Within SOGGA, Mg2Cd2SeTe3 in Amm2, no. 38 is found to have a median optical transition energy E_med of 4.588 eV.
MgZnGa2Al2O8 in Imm2 (-1.5% biaxial strain in the (001) plane, other dimensions held) was studied in r²SCAN, where its median optical transition energy E_med equals 12.33 eV, its E(ε) − E(0) equals 6.560 meV/atom and its average of the two in-plane principal stresses (tension taken as positive) equals -6.969 GPa.
Within HSE06+D3, osmium tetraoxide in C2/c, no. 15 (1.5 GPa) is found to have a median optical transition energy E_med of 7.702 eV.
2H-WTe2 in P63/mmc was studied in DD-RSH-CAM, where its median optical transition energy E_med equals 3.981 eV.
ST12 elemental silicon was studied in optPBE-vdW, where its median optical transition energy E_med equals 2.918 eV.
beta-SnS in Cmcm (+1.6% uniaxial strain along [010], other dimensions held) was studied in HSE, where its median optical transition energy E_med equals 3.334 eV.
Tl6WO12 in R-3 was studied in r²SCAN, where its median optical transition energy E_med equals 4.625 eV.
PbGe3Te4 in R3m, no. 160 (3 GPa) was studied in r²SCAN, where its median optical transition energy E_med equals 1.970 eV.
Within r2SCAN+D3(BJ), 4H-stannic sulfide in P6_3mc, no. 186 (uniaxial strain ∥ [11-20]: +2%) is found to have a median optical transition energy E_med of 5.793 eV, an E(ε) − E(0) of 3.298 meV/atom and a uniaxial stress (tension positive) of 2.294 GPa.
Within GGA-PBEsol, K2PdTe2 in Cmc2_1, no. 36 is found to have a median optical transition energy E_med of 2.812 eV.
Within r²SCAN, Y5AgSe8 in I-4, no. 82 (+2.25% [001]/[100] shear strain) is found to have a median optical transition energy E_med of 4.668 eV, an E(ε) − E(0) of 0.973 meV/atom and a shearing stress of 0.579 GPa.
TaCoSi in F-43m, no. 216 was studied in LDA, where its median optical transition energy E_med equals 3.159 eV.
Within r²SCAN, chalcopyrite silver aluminium diselenide (uniaxial strain ∥ [001]: +0.5%) is found to have a median optical transition energy E_med of 5.845 eV, an E(ε) − E(0) of 0.053 meV/atom and a uniaxial stress (tension positive) of 0.142 GPa.
Na2CAs2 in I4/mmm was studied in HSE06+BSE, where its median optical transition energy E_med equals 2.093 eV.
Within mBJ, YGeTaO6 in P312 (-2% biaxial strain in the (0001) plane) is found to have a median optical transition energy E_med of 10.80 eV.
Within r²SCAN, SrTaNO2 in Pmc2_1, no. 26 (uniaxial strain ∥ [010]: +2%) is found to have a median optical transition energy E_med of 6.510 eV, an E(ε) − E(0) of 3.555 meV/atom and a uniaxial stress (tension positive) of 4.314 GPa.